{"compound": "w-AlN", "system": "Y–Mg complex (Y_Al–Mg_Al), charge +1, spin 1, about C1 symmetry, nucleus: N with 3 Al at 1.90 to 1.94 Å and 1 Mg at 2.11 Å, 3.09 Å from the atom with the most spin", "method": "HSE06 hybrid DFT", "isotropic ¹⁴N hyperfine coupling a [MHz]": 8.82, "axial ¹⁴N hyperfine coupling b (A∥ = a + 2b) [MHz]": 16.2, "quadrupole coupling eQVzz/h of ¹⁴N [MHz]": 5.28, "field-gradient asymmetry η": 0.01, "net spin on the atom (in its Voronoi cell) [electrons]": 0.680, "net s spin on the atom (in its PAW sphere) [electrons]": 0.015}
{"compound": "gas-phase ligand exchange between WH₂Br₃ and AlH₃ to form WH₃Br₂ and AlH₂Br", "method": "r2SCAN-D4//ωB97X-D3(BJ)", "remark": "not checked against measurements; the saddle lies below the separated products; strong spin-orbit coupling is left out", "activation enthalpy at 298 K (from separated reactants, doublet path) [kJ/mol]": -110.8}
{"compound": "ZrSiO₄", "space_group": "I4₁/amd", "system": "Si vacancy (V_Si), charge 0, spin 1, about C1 symmetry, nucleus: Zr with 8 O at 2.03 to 2.46 Å, 3.39 Å from the atom with the most spin", "method": "HSE06 hybrid DFT", "remark": "a lower, rearranged state exists; the state is in doubt", "quadrupole coupling eQVzz/h of ⁹¹Zr [MHz]": -46.0, "field-gradient asymmetry η": 0.25, "net spin on the atom (in its Voronoi cell) [electrons]": 0.007, "net s spin on the atom (in its PAW sphere) [electrons]": 0.001, "net p spin on the atom (in its PAW sphere) [electrons]": 0.001, "net d spin on the atom (in its PAW sphere) [electrons]": 0.002}
{"compound": "single interstitial Ag atom in a-TiO₂", "system": "charge state +2, EF at midgap, averaged over the lowest-energy site of each cell", "method": "r2SCAN+rVV10 on r2SCAN geometries", "remark": "not checked against measurements; a learned potential made the glass; charge or spin leaves the guest in some cells", "solution energy (against bulk Ag) [eV]": 0.44, "solution energy (against a free Ag atom) [eV]": -2.73}